Simulation summary

| Compound | Symmetry | Theory | Result |
|---|---|---|---|
| ZnPd$_{6}$Mn | P4/mmm | r²SCAN | E$_{form}$ -0.34 eV/atom |
| VSi$_{2}$ | I4/mmm | r²SCAN | reflection dip wavelength λ$_{dip}$ 720 nm; reflectivity at the dip 35 % |
| Ga$_{2}$SrSe$_{4}$ | I422 | r²SCAN | r2SCAN band gap without spin-orbit coupling 2.20 eV |
| Cr2V2OF6 | Fd-3m | r²SCAN+U | effective mass of electrons 2.50 m_e |
| Mg4Pt2InAl | P-6m2 | r²SCAN | average Bader volume of Mg 6.7 Å³; average Bader volume of Pt 43.2 Å³; average Bader volume of In 23.5 Å³; average Bader volume of Al 13.0 Å³ |
| Ag$_{3}$SbTe$_{4}$ | Pmn2$_{1}$ | r²SCAN+rVV10 | principal EFG component V$_{zz}$ at the Sb site 1.10 ×10²¹ V/m²; asymmetry parameter of the electric field gradient at Sb 0.59; Sb quadrupolar coupling constant C$_{Q}$ (absolute value) 14.4 MHz; highest ν$_{NQR}$(Sb) 4.07 MHz |
| Cs3Tl2MgBr9 | P-3m1 | r²SCAN+rVV10 | interband contribution to ε$_{2}$ at 0.5 eV 16; interband contribution to ε$_{2}$ at 0.75 eV 6.4; interband contribution to ε$_{2}$ at 1 eV 2.5; interband contribution to ε$_{2}$ at 1.25 eV 2.2; interband contribution to ε$_{2}$ at 1.5 eV 0.79; interband contribution to ε$_{2}$ at 2 eV 1.8 |
| Ag$_{4}$BrClF$_{2}$ | Pmmn | r²SCAN | silver 4d occupation number per atom 9.9; normalized first moment of the occupied Ag 4d projected density of states about the VBM -2.35 eV; bromine 4p occupation number per atom 5.5; normalized first moment of the occupied Br 4p projected density of states about the VBM -3.10 eV; chlorine 3p occupation number per atom 5.5; normalized first moment of the occupied Cl 3p projected density of states about the VBM -3.89 eV |
| Co$_{3}$Fe | P6$_{3}$/mmc | r²SCAN | μ$_{0M}$ 2.16 T; DOS spin polarization at E$_{F}$ -78 % |
| Fe$_{2}$Si$_{3}$ | P-3m1 | r²SCAN | Fe–Si nearest-neighbor distance 2.27 angstrom |
| KCs$_{2}$Te$_{3}$ | Cmcm | r²SCAN+rVV10 | interband contribution to ε$_{2}$ at 0.5 eV 0.47; interband contribution to ε$_{2}$ at 0.75 eV 0.08; interband contribution to ε$_{2}$ at 1 eV 0.03; interband contribution to ε$_{2}$ at 1.25 eV 0.05; interband contribution to ε$_{2}$ at 1.5 eV 0.10; interband contribution to ε$_{2}$ at 2 eV 0.13 |
| Sr4PbSe5 | I4/m | HSE06 | calculated minimum direct band gap 2.76 eV; calculated band gap in the presence of spin-orbit coupling 2.27 eV; calculated minimum direct band gap with spin-orbit coupling 2.27 eV |
| C$_{11}$H$_{12}$FIN$_{4}$O$_{3}$ | P1 | r²SCAN+rVV10 | K$_{0}$ 15 GPa |
| Mo$_{6}$ThK$_{8}$O$_{24}$ | P-1 | r²SCAN | calculated minimum direct band gap with spin-orbit coupling 4.42 eV |
| Cu$_{2}$BSe$_{3}$ | Cmc2$_{1}$ | r²SCAN | B–Se nearest-neighbor distance 2.05 angstrom; Cu–Se nearest-neighbor distance 2.35 angstrom |
| AmKCs$_{2}$Br$_{6}$ | Fm-3m | r²SCAN+rVV10 shifted to the HSE06 gap | direct absorption onset at α = 10 μm⁻¹ 5.45 eV; direct optical absorption coefficient α at λ = 589 nm 0.00 per μm; ideal PCE at 0.5 μm absorber thickness (direct transitions only) 2.6 % |
| C$_{11}$H$_{11}$FN$_{2}$OS | P-1 | r²SCAN+rVV10 | ⟨q$_{Bader}$⟩(C) 0.30 e; ⟨q$_{Bader}$⟩(H) 0.11 e; ⟨q$_{Bader}$⟩(O) -1.22 e; ⟨q$_{Bader}$⟩(N) -1.27 e; ⟨q$_{Bader}$⟩(S) -0.07 e; ⟨q$_{Bader}$⟩(F) -0.70 e |
| MgPbLi$_{2}$O$_{4}$ | I-4m2 | r²SCAN | electron mass m* in the basal (ab) plane 0.50 m_e; electron effective mass along [001] 0.64 m_e |
| Mn$_{2}$Sr$_{2}$Si$_{2}$C | C2/m | r²SCAN | net spin moment 0.00 Bohr magnetons per atom |
| Sn$_{3}$VLa | P6$_{3}$/mmc | r²SCAN | V quadrupolar coupling constant C$_{Q}$ (absolute value) 1.82 MHz; highest ν$_{NQR}$(V) 0.390 MHz; principal EFG component V$_{zz}$ at the Sn site 6.09 ×10²¹ V/m²; asymmetry parameter of the electric field gradient at Sn 0.47 |
| MgMnI4 | R-3m | HSE06 | highest Mn on-site moment magnitude within atom-centered spheres 4.63 Bohr magnetons |
| NiCoCr | Imm2 | r²SCAN | N_3d(E$_{F}$) of Cr in states/(eV·Cr atom) 0.66; N_3d(E$_{F}$) of Co in states/(eV·Co atom) 0.77; N_3d(E$_{F}$) of Ni in states/(eV·Ni atom) 0.74 |
| Mn$_{5}$NiBr$_{12}$ | C2/m | r²SCAN+U+rVV10 | average spin moment per Ni atom including induced moments 2 Bohr magnetons |
| SnRhSr | P4/nmm | r²SCAN+rVV10 | principal EFG component V$_{zz}$ at the Sr site -0.72 ×10²¹ V/m²; asymmetry parameter of the electric field gradient at Sr 0.00; Sr quadrupolar coupling constant C$_{Q}$ (absolute value) 5.33 MHz; highest ν$_{NQR}$(Sr) 0.888 MHz; principal EFG component V$_{zz}$ at the Rh site -2.07 ×10²¹ V/m²; asymmetry parameter of the electric field gradient at Rh 0.00 |